Simulation summary

Crystal & Space group & Functional & Result \\
\hline
orthorhombic HfO$_{2}$ & Pbcn, orthorhombic & DFT-r2SCAN & electron effective mass along c 0.70 mₑ; electron m* (∥ a) 1.1 mₑ; electron mass parallel to the b-axis 1.2 mₑ \\
orthorhombic SrSe$_{2}$ & Pnma, orthorhombic & r2SCAN+rVV10 & electron mass parallel to the b-axis 0.24 mₑ; electron m* (∥ a) 0.49 mₑ; electron effective mass along c 2.0 mₑ \\
rhombohedral ScAlCO & R-3m, rhombohedral & DFT-r2SCAN & effective mass of conduction electrons within the a–b plane 0.39 mₑ; electron effective mass along c 1.6 mₑ \\
monoclinic NbON & C2/m, monoclinic & DFT-r2SCAN & electron mass parallel to the b-axis 0.53 mₑ; electron effective mass along a direction 19° from [101] 1.4 mₑ; electron effective mass along a direction 18° from [10−1] 7.5 mₑ \\